DFT results

AcSCl (R-3m, No. 166); DFT-r2SCAN; energy of formation -2.7 eV/atom
B3PO6 (C2, No. 5); DFT-PBE; energy of formation -2.2 eV/atom
Ni4MnO5 (I4/m, No. 87); r2SCAN+U; energy of formation -1.4 eV/atom
KCrVF6 (P63mc, No. 186); r2SCAN+U; energy of formation -3.0 eV/atom
RhAsS (Pca21, No. 29), spin-restricted; DFT-r2SCAN; energy of formation -0.7 eV/atom
GdBe2 (Fd-3m, No. 227); DFT-PBE; energy of formation 0.1 eV/atom
BaCd(SO4)2 (C2/m, No. 12); DFT-HSE06; energy of formation -1.9 eV/atom
BaTaIr5B2 (I4/mmm, No. 139); DFT-PBE; energy of formation -0.6 eV/atom
TaCo2B4 (P42/nmc, No. 137); DFT-r2SCAN; energy of formation -0.5 eV/atom
LiTaF6 (lithium hexafluorotantalate) (R-3, No. 148); r2SCAN+rVV10; energy of formation -3.5 eV/atom
tetragonal RbCrF3 perovskite (I4/mcm, No. 140); r2SCAN+U+rVV10; energy of formation -2.9 eV/atom
Pa6Rh16Si7 (Fm-3m, No. 225); DFT-r2SCAN; energy of formation -1.0 eV/atom
BaLaMnO4 (I4mm); r2SCAN+U+rVV10; energy of formation -3.0 eV/atom
BaCa(CO3)2 (P-1); DFT-r2SCAN; energy of formation -2.4 eV/atom
CsPbBr3 (R-3); HSEsol; energy of formation -1.4 eV/atom
KTlO (C2/m, No. 12); rev-vdW-DF2; energy of formation -1.1 eV/atom
Li3FeO4 (C2, No. 5); r2SCAN+U; energy of formation -1.7 eV/atom
CsMgBi (P63/mmc, No. 194); r2SCAN+rVV10; energy of formation -0.5 eV/atom
CsBa2GaTe4 (I-42m, No. 121); DFT-r2SCAN; energy of formation -1.4 eV/atom
NO2 (nitrogen dioxide) (R3m, No. 160); DFT-r2SCAN; energy of formation -0.1 eV/atom
NaVN2 (P4/nmm); DFT-r2SCAN; energy of formation -0.9 eV/atom
AgF (P63/mmc); DFT-r2SCAN; energy of formation -1.2 eV/atom; vs experiment: AgF (NaCl type, Fm-3m): formation enthalpy = -48.5 kcal/mol (298 K)
K2PdClF3 (P1, No. 1); DFT-r2SCAN; energy of formation -2.2 eV/atom
Co19O20 (P-1); r2SCAN+U; energy of formation -1.2 eV/atom
KLaCu2Sb2 (C2/m, No. 12); DFT-r2SCAN; energy of formation -0.7 eV/atom
KNi4Sb2 (R-3m, No. 166); r2SCAN+rVV10; energy of formation -0.2 eV/atom
Na2Zr2O5 (C2/c); DFT-r2SCAN; energy of formation -3.0 eV/atom
AgBaN (P42/mmc); DFT-HSE06; energy of formation -0.1 eV/atom
Gd2Cu2As3O (P4/nmm, No. 129); r2SCAN+rVV10; energy of formation -1.4 eV/atom
ZnFeCrO4 (Imma); DFT-r2SCAN; energy of formation -2.0 eV/atom
Pa2O4S (R-3m, No. 166); DFT-r2SCAN; energy of formation -3.4 eV/atom
Sr2BC3N3 (Pm, No. 6); DFT-r2SCAN; energy of formation -0.4 eV/atom